Computed values

[HISS] silicon, C substitutional complexed with a Sb substitutional, N↑ − N↓ equivalent to 1 μB at q = 0 and 0 μB at q = -1 (remark: from an extrapolated curve; such barriers missed their lab check, and real ones can be far lower): height of the crossing point above the initial-state minimum in the configuration coordinate diagram, hole capture at q = -1 = 2.43 eV
[DD-r2SCAN] β-gallium oxide (space group C2/m, No. 12), substitutional Sr impurity at the Ga site, Ga site, CN = 6 (O), d_avg = 2.00 Å, M = 2 μB (q = +1), 1 μB (q = 0), metastable at q = 0 (remark: the same atoms are lower as another defect; from an extrapolated curve; such barriers missed their lab check, and real ones can be far lower): classical electron capture barrier at charge +1 from the configuration coordinate diagram = 1.20 eV
[HISS] alpha-Al2O3 (space group R-3c), Te on O's site, net spin 1 μB at charge +3 and 0 μB at charge +2, in a metastable form at charge +3 (remark: one charge is never the lowest (negative U); such barriers missed their lab check, and real ones can be far lower): height of the crossing point above the initial-state minimum in the configuration coordinate diagram, hole capture at q = +2 = 0.40 eV, Marcus barrier for valence-band hole capture by the +2 charge state = 0.25 eV
[HISS] c-boron nitride, vacancy on the B sublattice, N↑ − N↓ equivalent to 1 μB at q = -2 and 0 μB at q = -3 (remark: such barriers missed their lab check, and real ones can be far lower): classical electron capture barrier at charge -2 from the configuration coordinate diagram = 1.44 eV, E_b (Marcus), electron capture, q = -2 = 1.61 eV
[HISS] hexagonal lanthanum oxide (space group P-3m1, No. 164), substitutional Ni impurity at the La site, N↑ − N↓ equivalent to 3 μB at q = 0 and 2 μB at q = -1 (remark: the carrier changes its orbital on the way; from an extrapolated curve; such barriers missed their lab check, and real ones can be far lower): classical electron capture barrier at charge 0 from the configuration coordinate diagram = 1.30 eV
[HSE06 hybrid DFT] rutile titanium dioxide, substitutional Mo impurity at the Ti site, spin-polarized, total moment 2 μB at charge state 0 and 3 μB at charge state -1, not the lowest-energy structure but a metastable one at charge state 0 (remark: the carrier changes its orbital on the way; depends on the cell's size; such barriers missed their lab check, and real ones can be far lower): classical electron capture barrier at charge 0 from the configuration coordinate diagram = 0.00 eV, E_b (Marcus), electron capture, q = 0 = 0.00 eV
[DD-r2SCAN] hafnium oxide (space group Pca2_1, No. 29), substitutional C impurity at the O site, O site, CN = 3 (Hf), d_avg = 2.10 Å, M = 0 μB (q = 0), 1 μB (q = -1), metastable at q = -1 (remark: a lower electronic state was found; one vibration describes it poorly; the carrier changes its orbital on the way; from an extrapolated curve; such barriers missed their lab check, and real ones can be far lower): classical electron capture barrier at charge 0 from the configuration coordinate diagram = 0.00 eV
[HISS] InGaZnO4 (space group P2/m), N on O's site next to Zn on Ga's site, with its cations ordered, on the O site with 2 Ga + 2 Zn neighbours at a mean 2.03 Å, net spin 1 μB at charge -1 and 0 μB at charge -2 (remark: the pair isn't bound at some charges; such barriers missed their lab check, and real ones can be far lower): classical electron capture barrier at charge -1 from the configuration coordinate diagram = 0.10 eV, E_b (Marcus), electron capture, q = -1 = 0.08 eV, height of the crossing point above the initial-state minimum in the configuration coordinate diagram, hole capture at q = -2 = 1.75 eV, Marcus barrier for valence-band hole capture by the -2 charge state = 0.71 eV
[HISS] α-quartz silica (space group P3_221, No. 154), F interstitial, spin-polarized, total moment 0 μB at charge state +1 and 1 μB at charge state 0, not the lowest-energy structure but a metastable one at charge state +1 (remark: the same atoms are lower as another defect; one vibration describes it poorly; such barriers missed their lab check, and real ones can be far lower): height of the crossing point above the initial-state minimum in the configuration coordinate diagram, hole capture at q = 0 = 0.78 eV
[DD-r2SCAN] gallium phosphide, substitutional Ta impurity at the Ga site, N↑ − N↓ equivalent to 2 μB at q = 0 and 1 μB at q = -1 (remark: the spin is unsure; from an extrapolated curve; such barriers missed their lab check, and real ones can be far lower): classical electron capture barrier at charge 0 from the configuration coordinate diagram = 0.01 eV
[HSE06 hybrid DFT] ordered Hf0.5Zr0.5O2 (space group Pc, No. 7), substitutional W impurity at the Hf site complexed with the H interstitial, spin-polarized, total moment 2 μB at charge state +1 and 1 μB at charge state 0, not the lowest-energy structure but a metastable one at charge state 0 (remark: such barriers missed their lab check, and real ones can be far lower): classical electron capture barrier at charge +1 from the configuration coordinate diagram = 0.00 eV, E_b (Marcus), electron capture, q = +1 = 0.02 eV
[HISS] aluminum nitride, substitutional Ge impurity at the Al site complexed with a vacancy on the N sublattice, spin-polarized, total moment 0 μB at charge state 0 and 1 μB at charge state -1, not the lowest-energy structure but a metastable one at charge state 0 (remark: one charge is never the lowest (negative U); from an extrapolated curve; such barriers missed their lab check, and real ones can be far lower): classical electron capture barrier at charge 0 from the configuration coordinate diagram = 0.07 eV
[HSE06 hybrid DFT] gallium nitride, substitutional Ge impurity at the Ga site complexed with a substitutional Li impurity at the Ga site, N↑ − N↓ equivalent to 1 μB at q = 0 and 0 μB at q = -1 (remark: the carrier changes its orbital on the way; such barriers missed their lab check, and real ones can be far lower): classical electron capture barrier at charge 0 from the configuration coordinate diagram = 0.79 eV, E_b (Marcus), electron capture, q = 0 = 1.06 eV, Marcus barrier for valence-band hole capture by the -1 charge state = 0.00 eV
[HSE06 hybrid DFT] beta-Si3N4 (space group P63/m), Al on Si's site next to interstitial H, net spin 0 μB at charge 0 and 1 μB at charge -1, in a metastable form at charge 0 (remark: a lower electronic state was found; one charge is never the lowest (negative U); the carrier changes its orbital on the way; one vibration describes it poorly; such barriers missed their lab check, and real ones can be far lower): height of the crossing point above the initial-state minimum in the configuration coordinate diagram, hole capture at q = -1 = 0.00 eV
[HISS] CuAu-I ordered In0.5Ga0.5As (space group P-4m2, No. 115), substitutional Pd impurity at the Ga site, N↑ − N↓ equivalent to 1 μB at q = 0 and 0 μB at q = -1 (remark: such barriers missed their lab check, and real ones can be far lower): classical electron capture barrier at charge 0 from the configuration coordinate diagram = 0.76 eV, E_b (Marcus), electron capture, q = 0 = 0.19 eV, Marcus barrier for valence-band hole capture by the -1 charge state = 0.12 eV
[r2SCAN meta-GGA] magnesium oxide, substitutional C impurity at the O site, spin-polarized, total moment 1 μB at charge state +3 and 2 μB at charge state +2, not the lowest-energy structure but a metastable one at charge state +3 (remark: it has rearranged away from the named sites; one charge is never the lowest (negative U); one vibration describes it poorly; such barriers missed their lab check, and real ones can be far lower): height of the crossing point above the initial-state minimum in the configuration coordinate diagram, hole capture at q = +2 = 0.29 eV
[DD-r2SCAN] 2H-WS2 (space group P63/mmc), interstitial H, net spin 1 μB at charge 0 and 0 μB at charge -1 (remark: from an extrapolated curve; such barriers missed their lab check, and real ones can be far lower): classical electron capture barrier at charge 0 from the configuration coordinate diagram = 0.11 eV
[r2SCAN meta-GGA] cubic Y2O3 (space group Ia-3), interstitial H, net spin 1 μB at charge 0 and 0 μB at charge -1, in a metastable form at charge 0 (remark: one charge is never the lowest (negative U); the host also self-traps holes; from an extrapolated curve; such barriers missed their lab check, and real ones can be far lower): height of the crossing point above the initial-state minimum in the configuration coordinate diagram, hole capture at q = -1 = 0.01 eV, Marcus barrier for valence-band hole capture by the -1 charge state = 0.00 eV
[DD-r2SCAN] 4H-silicon carbide, vacancy on the Si sublattice complexed with the H interstitial, Si(h) site, total magnetization 2 μ_B (q = -1) and 1 μ_B (q = -2), metastable structure at q = -2 (remark: the spin is unsure; from an extrapolated curve; such barriers missed their lab check, and real ones can be far lower): classical electron capture barrier at charge -1 from the configuration coordinate diagram = 0.18 eV
[DD-r2SCAN] bixbyite indium oxide, substitutional N impurity at the O site complexed with a vacancy on the O sublattice, spin-polarized, total moment 1 μB at charge state +2 and 0 μB at charge state +1, not the lowest-energy structure but a metastable one at charge state +2 (remark: one charge is never the lowest (negative U); the host also self-traps holes; such barriers missed their lab check, and real ones can be far lower): height of the crossing point above the initial-state minimum in the configuration coordinate diagram, hole capture at q = +1 = 0.12 eV, Marcus barrier for valence-band hole capture by the +1 charge state = 0.03 eV
[HSE06 hybrid DFT] monoclinic zirconia (space group P2_1/c, No. 14), substitutional N impurity at the O site, O site, CN = 4 (Zr), d_avg = 2.21 Å, M = 1 μB (q = 0), 0 μB (q = -1), metastable at q = 0 (remark: one charge is never the lowest (negative U); the host also self-traps holes; from an extrapolated curve; such barriers missed their lab check, and real ones can be far lower): height of the crossing point above the initial-state minimum in the configuration coordinate diagram, hole capture at q = -1 = 0.04 eV
[DD-r2SCAN] HfSiO4 (space group I41/amd), Sb on Hf's site, net spin 0 μB at charge -3 and 1 μB at charge -4 (remark: one charge is never the lowest (negative U); such barriers missed their lab check, and real ones can be far lower): classical electron capture barrier at charge -3 from the configuration coordinate diagram = 0.01 eV, E_b (Marcus), electron capture, q = -3 = 0.02 eV
[HISS] gallium arsenide, substitutional Ta impurity at the Ga site, N↑ − N↓ equivalent to 1 μB at q = +1 and 2 μB at q = 0 (remark: such barriers missed their lab check, and real ones can be far lower): classical electron capture barrier at charge +1 from the configuration coordinate diagram = 2.33 eV, E_b (Marcus), electron capture, q = +1 = 2.27 eV, height of the crossing point above the initial-state minimum in the configuration coordinate diagram, hole capture at q = 0 = 0.67 eV, Marcus barrier for valence-band hole capture by the 0 charge state = 0.63 eV
[DD-r2SCAN] zincblende zinc sulfide, H interstitial, N↑ − N↓ equivalent to 1 μB at q = 0 and 0 μB at q = -1 (remark: one charge is never the lowest (negative U); from an extrapolated curve; such barriers missed their lab check, and real ones can be far lower): height of the crossing point above the initial-state minimum in the configuration coordinate diagram, hole capture at q = -1 = 0.77 eV